{"formula": "Ga1 Ge3 Mo1 Sc1(111̄) slab", "sg": "C2", "xc": "DFT (r2SCAN)", "surface energy [J/m2]": 1.2}
{"formula": "Ir6 Ni2 Rh3 W5(001) slab", "sg": "Pm", "case": "treated as non-magnetic", "xc": "DFT (r2SCAN)", "surface energy [J/m2]": 2.6}
{"formula": "cubic Na₂WO₄(310) slab", "xc": "DFT (r2SCAN)", "surface energy [J/m2]": 0.6}
{"formula": "Pd1 Sn4 Te4(210) slab", "sg": "P4̄3m", "xc": "r2SCAN+rVV10", "remark": "perhaps lowered by a distortion", "surface energy [J/m2]": 0.3}
{"formula": "Au2 K2 Pd1(021) slab", "sg": "Cmce", "xc": "r2SCAN+rVV10", "surface energy [J/m2]": 0.6}
{"formula": "Hf3 Ni4 Si4(121) slab", "sg": "Immm", "case": "treated as non-magnetic", "xc": "DFT (r2SCAN)", "surface energy [J/m2]": 2.0}
{"formula": "Na3 Se4 Ta1(110) slab", "sg": "I4̄3m", "xc": "r2SCAN+rVV10", "surface energy [J/m2]": 0.3}
{"formula": "Cu3Ge", "sg": "Pm-3m", "case": "(111) surface", "xc": "DFT (r2SCAN)", "surface energy [J/m2]": 1.0}
{"formula": "ScMg3", "sg": "Pm-3m", "case": "(100) surface", "xc": "DFT (r2SCAN)", "surface energy [J/m2]": 1.0}
{"formula": "hexagonal Al₄SiC₄(0001) slab", "xc": "DFT (r2SCAN)", "remark": "may be polar", "surface energy [J/m2]": 0.9}
{"formula": "C6 Hf6 Sn4 Ta3(0001) slab", "sg": "P6₃/mmc", "xc": "DFT (r2SCAN)", "surface energy [J/m2]": 0.6}
{"formula": "Ba4CuZn3Si19", "sg": "R3c", "case": "(10-11) surface", "xc": "DFT (r2SCAN)", "surface energy [J/m2]": 0.9}